Computed values

crystal  system  functional  remark  isotropic hyperfine parameter a for ²⁷Al [MHz]  b(²⁷Al) = (A∥ − A_iso)/2 [MHz]
sapphire (Al2O3)  interstitial C, charge +1, spin 1/2, about C1 symmetry, nucleus: Al with 6 O at 1.82 to 2.11 Å, 2.77 Å from the atom with the most spin  r2SCAN on HSE06 geometries  this charge is never the stable one; the isotropic part lacks core polarization  30.0  1.86
AlN  P dopant on an Al site, charge -1, spin 1/2, about Cs symmetry, nucleus: Al with 4 N at 1.82 to 1.91 Å, 3.5 Å from the atom with the most spin, mean of 2 alike  r2SCAN on HSE06 geometries  this charge is never the stable one; the isotropic part lacks core polarization  -8.04  -0.42
baddeleyite-type HfO2  complex formed by a N dopant on an O site and an Al dopant on a Hf site, charge +1, spin 1/2, on the O site with 3 Hf at a mean 2.08 Å, about C1 symmetry, nucleus: Al with 4 O at 1.86 to 1.89 Å and 1 N at 1.88 Å, part of the defect, 1.88 Å from the atom with the most spin  HSE  this charge is never the stable one; the isotropic part lacks core polarization  -29.0  1.21
rutile (TiO2)  complex formed by a vacant O site and an Al dopant on a Ti site, charge +2, spin 1/2, about C1 symmetry, nucleus: Al with 5 O at 1.77 to 1.92 Å, part of the defect, 1.92 Å from the atom with the most spin  r2SCAN on HSE06 geometries  the isotropic part lacks core polarization  -21.2  1.01